compound  symmetry  case  method  atomic volume [Å³ per atom]
La2RhAl4Ge2  No. 139  non-spin-polarized  r2SCAN meta-GGA  20.9